At the PBEsol on rescaled r²SCAN geometries level, the Ti_Ir-C_i pair in Ir (iridium) [Fm-3m, No. 225] (108-site supercell, 3.39 Å apart, sharing 3 host neighbours, C beside 6 Ir) (remark: not checked against measurements; the interaction reaches far, so further shells and periodic images may matter) shows a binding energy (positive for attraction) of 0.147 eV.
According to RPBE on r²SCAN+rVV10 geometries, single Cr adatom on a free-standing pristine 1H-MoS2 monolayer (remark: the same calculation in r2SCAN+rVV10 missed its lab check) has a binding strength at the deepest site, measured from the isolated atom (positive if bound) of 0.83 eV and a relative energy of the permeation transition state (reference: isolated atom) of 1.80 eV.
At the rev-vdW-DF2 on r²SCAN+rVV10 geometries level, single Fe atom on a freestanding h-BN sheet, one layer thick, with one B atom removed (remark: the same calculation in r2SCAN+rVV10 missed its lab check) shows a binding strength at the deepest site, measured from the isolated atom (positive if bound) of 8.64 eV, a relative energy of the permeation transition state (reference: isolated atom) of -7.69 eV, an energy at the global minimum site vs. adatom on the pristine sheet of -8.35 eV and a transition-state energy of through-layer migration, adatom on the pristine layer as reference of -7.40 eV.
At the rev-vdW-DF2 on r²SCAN+rVV10 geometries level, Zn adatom on free-standing 1L 1H-WS2 with a V_W + 3V_S defect complex of adjacent sites, cut from the upper face (remark: the same calculation in r2SCAN+rVV10 missed its lab check) shows a binding strength at the deepest site, measured from the isolated atom (positive if bound) of 1.17 eV, a relative energy of the permeation transition state (reference: isolated atom) of -0.99 eV, an energy at the global minimum site vs. adatom on the pristine sheet of -1.02 eV and a transition-state energy of through-layer migration, adatom on the pristine layer as reference of -0.85 eV.
According to HSE06+rVV10 on r²SCAN+rVV10 geometries, one Li atom on free-standing pristine monolayer InSe (remark: the same calculation in r2SCAN+rVV10 missed its lab check; may not be converged) has a binding strength at the deepest site, measured from the isolated atom (positive if bound) of 1.53 eV and a relative energy of the permeation transition state (reference: isolated atom) of -0.43 eV.
According to HSE06+rVV10 on r²SCAN+rVV10 geometries, one Ca atom on free-standing monolayer 1H-WSe2 with one W vacancy (remark: the same calculation in r2SCAN+rVV10 missed its lab check) has a binding strength at the deepest site, measured from the isolated atom (positive if bound) of 6.38 eV, a relative energy of the permeation transition state (reference: isolated atom) of -3.90 eV, an energy at the global minimum site vs. adatom on the pristine sheet of -5.63 eV and a transition-state energy of through-layer migration, adatom on the pristine layer as reference of -3.15 eV.
According to HSE06+rVV10 on r²SCAN+rVV10 geometries, one Sc atom on a free-standing 1H-MoSe2 sheet missing one complete MoSe_6 trigonal prism (remark: the same calculation in r2SCAN+rVV10 missed its lab check; includes a lasting relaxation of the sheet; the empty opening is metastable) has a binding strength at the deepest site, measured from the isolated atom (positive if bound) of 6.71 eV and an energy at the global minimum site vs. adatom on the pristine sheet of -5.10 eV.
At the r2SCAN meta-GGA level, the Mg-S pair (Mg on Cu's site and S on Cu's site) in Cu [Fm-3m] (108-site supercell, 2.63 Å apart, on lattice sites 2.53 Å apart, sharing 4 host neighbours) (remark: this method missed its lab check on indium's pairs in Cu and Ag) shows a binding energy (positive for attraction) of 0.187 eV.
According to r²SCAN+rVV10, one Cu atom on unsupported 1H-MoS2 monolayer at 4% biaxial tensile strain with a closest pair of S vacancies split between the two faces (remark: this method missed its lab check) has a binding strength at the deepest site, measured from the isolated atom (positive if bound) of 3.59 eV, a relative energy of the permeation transition state (reference: isolated atom) of -2.76 eV, an energy at the most stable site relative to bulk Cu of 0.54 eV, a relative energy of the pass-through transition state (zero: Cu atom in its bulk) of 1.38 eV, an energy at the global minimum site vs. adatom on the pristine sheet of -1.34 eV and a transition-state energy of through-layer migration, adatom on the pristine layer as reference of -0.50 eV.
At the r²SCAN+rVV10 level, one Ag atom on free-standing graphene with a six-atom hole (one ring) (remark: this method missed its lab check) shows a binding strength at the deepest site, measured from the isolated atom (positive if bound) of 4.47 eV, an energy at the most stable site relative to bulk Ag of -1.31 eV and an energy at the global minimum site vs. adatom on the pristine sheet of -4.19 eV.
At the RPBE on rev-vdW-DF2 geometries level, single Co adatom on a free-standing pristine 1H-TaS2 monolayer (remark: the same calculation in r2SCAN+rVV10 missed its lab check) shows a binding strength at the deepest site, measured from the isolated atom (positive if bound) of 3.48 eV and a relative energy of the permeation transition state (reference: isolated atom) of -1.11 eV.
At the PBEsol on rescaled r²SCAN geometries level, the N-O pair (interstitial N and interstitial O) in Mo [Im-3m] (108-site supercell, 2.52 Å apart, sharing 2 host neighbours, N beside 6 Mo, O beside 4 Mo) (remark: not checked against measurements; the interaction reaches far, so further shells and periodic images may matter) shows a binding energy (positive for attraction) of 0.525 eV.
At the r²SCAN+rVV10 level, single Au atom on free-standing monolayer 1H-MoSe2 with one Se of the top layer substituted by O (remark: this method missed its lab check) shows a binding strength at the deepest site, measured from the isolated atom (positive if bound) of 1.02 eV, a relative energy of the permeation transition state (reference: isolated atom) of 2.45 eV, an energy at the most stable site relative to bulk Au of 2.80 eV, a relative energy of the pass-through transition state (zero: Au atom in its bulk) of 6.26 eV, an energy at the global minimum site vs. adatom on the pristine sheet of 0.02 eV and a transition-state energy of through-layer migration, adatom on the pristine layer as reference of 3.48 eV.
According to RPBE on r²SCAN+rVV10 geometries, single Au atom on free-standing graphene with a six-atom vacancy (one ring removed) whose 6 edge atoms are each terminated by one H (remark: the same calculation in r2SCAN+rVV10 missed its lab check) has a binding strength at the deepest site, measured from the isolated atom (positive if bound) of 0.21 eV, a relative energy of the permeation transition state (reference: isolated atom) of 1.44 eV, an energy at the global minimum site vs. adatom on the pristine sheet of -0.42 eV and a transition-state energy of through-layer migration, adatom on the pristine layer as reference of 1.23 eV.
According to HSE06+rVV10 on r²SCAN+rVV10 geometries, one Zn atom on free-standing graphene with a divacancy rebuilt as three pentagons and three heptagons (remark: the same calculation in r2SCAN+rVV10 missed its lab check) has a binding strength at the deepest site, measured from the isolated atom (positive if bound) of 0.16 eV, a relative energy of the permeation transition state (reference: isolated atom) of 5.06 eV, an energy at the global minimum site vs. adatom on the pristine sheet of -0.01 eV and a transition-state energy of through-layer migration, adatom on the pristine layer as reference of 5.22 eV.
At the rev-vdW-DF2 on r²SCAN+rVV10 geometries level, one Pd atom on free-standing pristine monolayer 1T-ZrS2 (remark: the same calculation in r2SCAN+rVV10 missed its lab check) shows a binding strength at the deepest site, measured from the isolated atom (positive if bound) of 3.68 eV.
According to rev-vdW-DF2 on r²SCAN+rVV10 geometries, one Na atom on a free-standing trigonal-prismatic (1H) MoS2 monolayer with two adjacent S top-bottom pairs missing (remark: the same calculation in r2SCAN+rVV10 missed its lab check; a lower state that displaces an atom of the sheet isn't counted) has a binding strength at the deepest site, measured from the isolated atom (positive if bound) of 2.44 eV and an energy at the global minimum site vs. adatom on the pristine sheet of -1.26 eV.
At the RPBE on r²SCAN+rVV10 geometries level, one Hf atom on freestanding graphene with a single C vacancy surrounded by 3 substitutional N atoms in place of its rim atoms (remark: the same calculation in r2SCAN+rVV10 missed its lab check) shows a binding strength at the deepest site, measured from the isolated atom (positive if bound) of 5.54 eV, a relative energy of the permeation transition state (reference: isolated atom) of -3.99 eV, an energy at the global minimum site vs. adatom on the pristine sheet of -4.66 eV and a transition-state energy of through-layer migration, adatom on the pristine layer as reference of -3.10 eV.
At the RPBE on r²SCAN+rVV10 geometries level, one Co atom on defect-free freestanding single-layer 1T-HfS2 (remark: the same calculation in r2SCAN+rVV10 missed its lab check) shows a binding strength at the deepest site, measured from the isolated atom (positive if bound) of 3.19 eV and a relative energy of the permeation transition state (reference: isolated atom) of -0.88 eV.
According to RPBE on r²SCAN+rVV10 geometries, an isolated Au atom on suspended defect-free single-layer h-BN, strained 6% biaxially in tension (remark: the same calculation in r2SCAN+rVV10 missed its lab check) has a binding strength at the deepest site, measured from the isolated atom (positive if bound) of -0.10 eV and a relative energy of the permeation transition state (reference: isolated atom) of 6.10 eV.
At the RPBE on r²SCAN+rVV10 geometries level, one Co atom on free-standing monolayer h-BN with a V_B + 3 O complex (single B vacancy, 3 rim atoms replaced by O) (remark: the same calculation in r2SCAN+rVV10 missed its lab check) shows a binding strength at the deepest site, measured from the isolated atom (positive if bound) of -0.02 eV, a relative energy of the permeation transition state (reference: isolated atom) of 1.46 eV, an energy at the global minimum site vs. adatom on the pristine sheet of 0.02 eV and a transition-state energy of through-layer migration, adatom on the pristine layer as reference of 1.47 eV.
According to HSE06+rVV10 on r²SCAN+rVV10 geometries, one Ru atom on free-standing monolayer h-BN with a single B vacancy, at 2% biaxial tension (remark: the same calculation in r2SCAN+rVV10 missed its lab check) has a binding strength at the deepest site, measured from the isolated atom (positive if bound) of 8.84 eV, a relative energy of the permeation transition state (reference: isolated atom) of -7.18 eV, an energy at the global minimum site vs. adatom on the pristine sheet of -7.86 eV and a transition-state energy of through-layer migration, adatom on the pristine layer as reference of -6.20 eV.
At the RPBE on r²SCAN+rVV10 geometries level, one Ga atom on an ideal, vacancy-free GaSe ML membrane (freestanding) (remark: the same calculation in r2SCAN+rVV10 missed its lab check; may not be converged) shows a binding strength at the deepest site, measured from the isolated atom (positive if bound) of 0.48 eV and a relative energy of the permeation transition state (reference: isolated atom) of 1.12 eV.
According to RPBE on r²SCAN+rVV10 geometries, free-standing defect-free graphene with one Pt adatom, at 4% biaxial tensile strain (remark: the same calculation in r2SCAN+rVV10 missed its lab check) has a binding strength at the deepest site, measured from the isolated atom (positive if bound) of 1.34 eV and a relative energy of the permeation transition state (reference: isolated atom) of 6.01 eV.